Computed values

hydrogenated amorphous silicon carbide (SiC:H) with 42% H (modelled as Si40C44H60), reaction Si-C + CH3OH → Si-OCH3 + H-C of one molecule with one Si-C bond, at one 1.86 Å bond picked as typical, with the attacked Si bonded to 1 H and 3 C, and the leaving C to 4 Si at angles of 95°, 104° and 109° to the bond, with the molecule beside it, before it reacts | r2SCAN+rVV10 (remark: the glass is a bond-switching model) | partial charge of the attacked silicon from Bader analysis 2.76 e | leaving C Bader charge -2.68 e | QTAIM charge of the molecule's O atom -1.18 e | Bader charge of the transferred hydrogen 0.60 e
amorphous hydrogenated silicon-rich nitride (SiN:H) with 13 atomic percent hydrogen (simulation cell Si52N56H16), reaction Si-N + HBr → Si-Br + H-N of one molecule with one Si-N bond, at one 1.74 Å bond picked for a low transition state and for a low product, with the attacked Si bonded to 2 N and 2 Si, and the leaving N to 1 H and 2 Si at angles of 113° and 138° to the bond, at the transition state | r2SCAN+rVV10 (remark: the glass is a bond-switching model; the attacked bond doesn't fully break) | partial charge of the attacked silicon from Bader analysis 1.42 e | leaving N Bader charge -1.85 e | QTAIM charge of the molecule's Br atom -0.42 e | Bader charge of the transferred hydrogen 0.31 e
amorphous SiCN:H dielectric whose H atomic fraction is 21% (represented by Si46N32C26H28), reaction Si-C + H2 → Si-H + H-C of one molecule with one Si-C bond, precursor complex at one representative site, r(Si–C) = 1.9 Å, first shell of attacked Si: 3 N + 1 C, of leaving C: 1 H + 3 Si, at 87°, 123° and 136° from the C–Si bond | r2SCAN+rVV10 (remark: the glass is a bond-switching model) | partial charge of the attacked silicon from Bader analysis 3.01 e | leaving C Bader charge -2.06 e | atoms-in-molecules (AIM) net charge of the molecule's attacking hydrogen -0.07 e | Bader charge of the transferred hydrogen 0.05 e
low-k organosilicate glass (SiCOH) with a 1:1 CH3:Si ratio (Si22C22O33H66 supercell), reaction Si-CH3 + HBr → Si-Br + CH4 of one molecule with one Si-CH3 bond, at one 1.84 Å bond picked as typical, with the attacked Si bonded to O at 1.62, O at 1.63, O at 1.63 and C at 1.84 Å, and the leaving C to 3 H and 1 Si at angles of 111°, 111° and 111° to the bond, in the product | r2SCAN+rVV10 (remark: the glass is a bond-switching model) | partial charge of the attacked silicon from Bader analysis 3.16 e | QTAIM charge of the molecule's Br atom -0.71 e